compound & space group & functional & states at the Fermi level [per eV per atom] \\
\hline
CuPd2Y8 & C2/m & r2SCAN & 0.98 \\
BiAu4Pd3 & I4/mmm & r2SCAN & 0.36 \\
MnW4V5 & P4/mmm & r2SCAN & 0.66 \\
Zn3Ni & Pm-3m & r2SCAN & 0.34 \\
IrV11 & Immm & r2SCAN & 1.16 \\
Nb3SiN & Cmcm & r2SCAN & 0.36 \\
marcasite-type nickel diantimonide & - & r2SCAN & 0.42 \\
CoYP & I41md & r2SCAN & 0.72 \\
Ir2P & Fm-3m & r2SCAN & 0.25 \\
Ga5Ag6Mg & C2/m & r2SCAN & 0.33 \\
Mo2Ir3Zn & P4/mmm & r2SCAN & 0.49 \\
VNbTa2 & P4/mmm & r2SCAN & 1.23 \\
Dy2Ru3Ga9 & Cmcm & r2SCAN & 0.43 \\
Ga2Cu2PdNiZr2 & P-4m2 & r2SCAN & 0.34 \\
V11Ti2 & R-3m & r2SCAN & 1.06 \\
Sn3InPd4Ca2 & P-4m2 & r2SCAN & 0.50 \\
ZnAg2 & I4/mmm & r2SCAN & 0.25 \\
Ir2Rh2FeY2B4 & Fmmm & r2SCAN & 0.18 \\
ZnPdIr2Mg2Y3 & Amm2 & r2SCAN & 0.68 \\
Ti2CuAu & P4mm & r2SCAN & 0.52 \\
AuHfGe2 & P4/nmm & r2SCAN & 0.36 \\
YNi3Ga2 & Cmmm & r2SCAN & 0.72 \\
AlInPt2 & Pmmm & r2SCAN & 0.26 \\
VTaGe & P-62m & r2SCAN & 0.20 \\